Crystal; Symmetry; Case; Theory; Remark; Result
Ge(100)-(2×1), with one OH and one H on each dimer, and every OH on the same side of the row; -; band of the torsion of OH bonded to Ge (2 modes per cell), 1.3 nm² cell; PBEsol; not checked against measurements; out-of-plane IR intensity per cell 10 km/mol
ferroelectric orthorhombic hafnium dioxide; -; Hf-site vacancy, total magnetization (μB): 0 for q = -2, 1 for q = -3, metastable minimum for q = -2; r²SCAN; one charge is never the lowest (negative U); "mass-weighted lattice relaxation ΔQ between the -2 and -3 charge states 5.20 amu^½ Å; largest shift in atomic position between the relaxed -2 and -3 charge states 0.43 Å"
gas-phase dissociative electron attachment e⁻ + SiH3(OEt) → SiH3 + OEt⁻; -; -; PBE0-D3(BJ)//ωB97X-D3(BJ); not checked against measurements; thermochemical threshold at 0 K 2.93 eV
aqueous-phase rupture of the Si–O linkage in Si(OH)F2-OSi(OH)3, a cluster mimicking SiO2, by HF2⁻ in the presence of NH4⁺; -; 3 additional explicit water molecules, 1 M preassociated etchant, associative pathway; ωB97M-V/C-PCM//B3LYP-D4; this method missed its lab check; "G_rel of the 4th TS (Si–O bond-breaking step, 25 °C, separated reactants as reference) 1.7 kJ/mol; Gibbs energy ΔG of the post-reactive complex relative to the reactants at infinite separation (25 °C) -16.3 kJ/mol"
host O atom near the interface of a-Al2O3 on a-InGaZnO4; -; 5.1 Å into the amorphous Al2O3 from interface 2, total charge +1, reaction: O-H → H on another O, sought towards the channel's middle; r²SCAN + transition-state theory with a kT/h prefactor; "one path at one site in one model; not checked against measurements"; "log10 of the ZPE-corrected reverse rate constant in s⁻¹ at 125 °C 0.3; log10 of the ZPE-corrected reverse rate constant in s⁻¹ at 400 °C 5.7"
single Y atom on freestanding monolayer 1H-MoS2 with one Mo and three adjacent S atoms removed from the upper face; -; activated state for permeation through the membrane; r²SCAN+rVV10; -; deformation energy, E_def, of the 2D sheet 2.29 eV
rhodium aluminide; Pm-3m, no. 221; substitutional Mg impurity at the Al site; RPBE; not checked against measurements; "E_f − E_f,min for Mg sites, Rh-rich limit bounded by zero native defect formation energy 0.00 eV; E_f − E_f,min for Mg sites, Al-rich limit bounded by zero native defect formation energy 0.00 eV; formation energy relative to the most stable Mg site, at the midpoint of the chemical potential range 0.00 eV"
bare Ru(0001); -; "reaction [C6H15O3Si]* + HfCp(NMe2)3 → NMe2* + [C6H15O3Si]Hf(C5H5)(NMe2)2* (HfCp(NMe2)3 = (cyclopentadienyl)tris(dimethylamido)hafnium) at a full inhibitor layer of trimethoxy(propyl)silane (bound by Si(nPr)(OMe)3 → SiC6H15O3* + ½ H2; 1.9 per nm²), 1.57 nm² cell"; r²SCAN+rVV10; "not checked against measurements; an unconfirmed saddle"; "transition-state energy referenced to the reactants at infinite separation 1.69 eV; activation energy from the adsorbed state 2.48 eV"
O3 adsorbed on bare W(110); -; coverage 0.88 per nm², reacted: split into 3 × O (on W), 2 O-O bonds opened; vdW-DF2; the same calculation in r2SCAN+rVV10 missed its lab check; reactive chemisorption energy, gas-phase reference (negative = exothermic) -14.01 eV
nickel monosilicide; Pnma, no. 62; F at a vacancy trap on the Ni sublattice, F at a site neighboring 2 Si; r²SCAN+rVV10 on rescaled r²SCAN geometries; not checked against measurements; "binding energy Eb between the vacancy and the F interstitial (zero-point vibrations omitted, positive if binding is favourable) 1.90 eV; energy released when the vacancy captures an interstitial F atom (positive if exothermic, with r²SCAN zero-point correction) 1.92 eV"
Al3Sc; Pm-3m; Mg migration by the vacancy mechanism, on Al's site, paired with a vacancy of Al; r²SCAN; "not checked against measurements; activation energies built on it missed their lab check"; "activation energy for migration in three dimensions 1.06 eV; energy of the highest solute–vacancy exchange transition state above the lowest-energy solute–vacancy pair 0.75 eV"
Rh; Fm-3m; free-standing 0.43 nm diameter [111] nanowire, 7 atoms per repeat; r²SCAN; "magnetic here, unlike the bulk, perhaps spuriously; functionals differ widely on its moments"; N(EF) 1.19 states/(eV atom)